Li3Cr2VO6 (C2/m); r²SCAN+U; atomic volume: 8.8 Å3/atom
Sm2RhGe3 (Fmmm); DFT-r2SCAN; atomic volume: 21.2 Å3/atom
La5GeTe4 (No. 87); r²SCAN+rVV10; atomic volume: 33.2 Å3/atom
MgSc2Te4 (No. 12); DFT-HSE06; atomic volume: 29.5 Å3/atom
ScCrO3 (No. 161); DFT-r2SCAN; atomic volume: 10.5 Å3/atom
Ta2Al3C4 (No. 194); DFT-r2SCAN; atomic volume: 11.1 Å3/atom
BaPtAl6 (P4/mmm); DFT-r2SCAN; atomic volume: 20.7 Å3/atom
Ta3Ge (P42/n); DFT-PBEsol; atomic volume: 17.0 Å3/atom
NiHf23N12 (No. 25); DFT-r2SCAN; atomic volume: 15.2 Å3/atom
BaCo2Nb2O8 (No. 142); r²SCAN+U; atomic volume: 13.7 Å3/atom
Sc3Pt5 (Cmmm); DFT-r2SCAN; atomic volume: 16.7 Å3/atom
TmZr2Pd9 (No. 123); DFT-r2SCAN; atomic volume: 16.2 Å3/atom
Nb5S8 (No. 149); DFT-r2SCAN; atomic volume: 18.9 Å3/atom
CrFe4 (No. 69); DFT-r2SCAN; atomic volume: 11.5 Å3/atom
ZnGaAlSe4 (No. 82); DFT-r2SCAN; atomic volume: 24.2 Å3/atom
Cs16Cu16TeSe15 (No. 42); HSEsol; atomic volume: 35.6 Å3/atom